compound	symmetry	case	functional	remark	result
amorphous Ga-Zn oxide (Ga:Zn = 1:1)	-	Zn atom (neighbours O at 1.90, 1.97 and 2.05 Å; H at 1.65 Å; nearest metal Zn at 2.99 Å; 1.65 Å from the defect) at interstitial H (charge -1; as H on metal; nearest metals Zn at 1.6 Å, Zn at 1.8 Å, Ga at 2.8 Å, Zn at 2.9 Å and Zn at 2.9 Å)	r2SCAN meta-GGA	such values missed their lab check; a learned potential made the glass; usually not the lowest form at this charge	⁶⁷Zn NQCC (C_Q) 14.9 MHz; EFG asymmetry parameter η 0.59
rhodium	Fm3̄m, no. 225	Be substitutional (BeRh)	PBEsol on r²SCAN geometries	not checked against measurements	Be defect formation energy (reference: elemental bulk Be) -0.32 eV
a-InGaZnO (In:Ga:Zn = 2:1:3)	-	In atom (neighbours O at 2.20, 2.20, 2.24, 2.28 and 2.37 Å; nearest metal Zn at 2.99 Å; 2.13 Å from the defect) with the most spin in its sphere at an O vacancy with one H 2.9 Å away (charge 0; as H on metal; the missing O was bonded to 3 In; the metals nearest to the vacant site are In at 2.1 Å, In at 2.5 Å, In at 2.6 Å, Ga at 2.7 Å and Ga at 3.1 Å)	r2SCAN meta-GGA	not checked against measurements; a learned potential made the glass; the structure isn't a minimum in HSE06; it may ionize in a larger cell; this method's Ga and In couplings were 30 to 70% too small in two measured radicals; the isotropic part lacks core polarization; this form is never the stable one in HSE06	isotropic hyperfine parameter a for In-115 4591 MHz; principal ¹¹⁵In hyperfine coupling constant of least magnitude 4522 MHz; ¹¹⁵In hyperfine interaction along the principal axis of second-strongest coupling 4525 MHz; ¹¹⁵In A-tensor principal value (largest by absolute value) 4725 MHz
titanium monosilicide	Pnma, no. 62	one S atom captured by the Si monovacancy, S neighbouring 7 Ti and 2 Si, vacancy creation included, S from H₂S precursor giving off H₂, Si removed to its elemental phase	RPBE on rescaled r²SCAN geometries	not checked against measurements	heat of solution without zero-point correction 0.86 eV; solution energy including r2SCAN zero-point energy 0.78 eV
amorphous In-Ga oxide (In:Ga = 1:1)	-	Ga atom (bonded to 5 O; 3.78 Å from the defect) at interstitial H (charge -1; as a hydroxyl; nearest metals Ga at 2.4 Å, In at 2.7 Å, In at 2.8 Å, Ga at 3.0 Å and Ga at 3.1 Å)	LAK on r²SCAN geometries	such values missed their lab check; a learned potential made the glass; it may ionize in a larger cell; metals trap two of the electrons, and in HSE06 such forms are almost never as stable as charge +1	⁷¹Ga NMR quadrupolar coupling parameter C_Q -11.6 MHz
monoclinic ZrO2	P21/c	La on Zr's site next to a vacancy of O, charge -1, on the O site with 3 Zr at 2.05 to 2.16 Å, atom: Zr with 6 O at 2.10 to 2.36 Å, 2.0 Å from the defect	PBEsol ΔSCF on r²SCAN geometries	such values missed their lab check, which had only other elements	EB(Zr 3d) − EB(Zr 3d, perfect crystal) -1.01 eV
inward diffusion of Cl at the Al/Rh-terminated RhAl(110) surface	-	1.3 Cl atoms/nm², from its most stable site on the surface to that 2.15 to 4.3 Å deep	r²SCAN+rVV10 on rescaled rev-vdW-DF2 geometries	not checked against measurements; the saddle leads to a state with a displaced host atom	ZPE-uncorrected overall barrier 9.00 eV
α-quartz SiO₂(0001) slab with a geminal hydroxyl coverage of 9.7 OH/nm²	-	ordered monolayer of the aminosilane C10H12F5NSi (O-H* + R-SiMe2(NMe2) → O-SiMe2R* + HNMe2, R = pentafluorophenyl), 1.95 molecules per square nanometre, with 2 in the computational cell	rev-vdW-DF2	-	mean count of surface attachment bonds 1 per molecule; mean bond length between adsorbate Si and surface O 1.68 Å
gallium nitride	-	F–Mn defect pair (FN–MnGa), charge -1, spin 5/2, about C1 symmetry, nucleus: Ga with 4 N at 1.91 to 1.96 Å, 3.19 Å from the atom with the most spin	PBEsol on HSE06 geometries	-	⁶⁹Ga nuclear quadrupole coupling eQV_zz/h -8.45 MHz; ∫(ρ↑ − ρ↓) dV over the atom's Voronoi cell 0.012 electrons
the gas-phase dissociative ionization e⁻ + ZnCl2(SMe2) → ZnCl2 + Me2S⁺ + 2 e⁻	-	-	CCSD(T)//ωB97X-D3(BJ)	not checked against measurements	thermochemical onset at 0 K 9.42 eV
commensurately strained Al₀.₂₅Ga₀.₇₅N on (0001) GaN	-	N vacancy with added H (charge 0; 0.9 Å into the GaN from the interface at the Ga face (0001) of GaN; nearest its centre are H at 0.0 Å, Ga at 1.7 Å and Ga at 1.7 Å) in a stack	PBEsol on HSE06 geometries	atoms' shifts narrowly missed their lab check; one small model of the interface; the alloy is an ordered stand-in	initial-state ΔBE(Ga 2p) due to the defect (avg. of 2 atoms, 1.7 Å from defect center) 0.49 eV; initial-state ΔBE(N 1s) due to the defect (avg. of 4 atoms, 2.6 Å from defect center) 0.06 eV; initial-state ΔBE(Ga 2p) due to the defect (avg. of 2 atoms, 2.7 Å from defect center) 0.05 eV; initial-state ΔBE(Ga 2p) due to the defect (avg. of 2 atoms, 2.8 Å from defect center) 0.04 eV; defect-induced N 1s core-level binding-energy shift without final-state effects, for an individual atom 3.2 Å from the defect centre 0.14 eV; defect-induced N 1s core-level binding-energy shift without final-state effects, for an individual atom 3.3 Å from the defect centre 0.27 eV
Ge(111) covered by 1 ML Br (one per top Ge atom)	-	etch step (*Ge)3GeBr + Cl2(g) → (*Ge)2GeBrCl + *GeCl (Cl2 breaking the Ge-Ge back bond), surface area of 1.25 nm² per cell	rev-vdW-DF2//r²SCAN+rVV10	not checked against measurements; other bonds change too	energy change from the separated reactants to the product -0.72 eV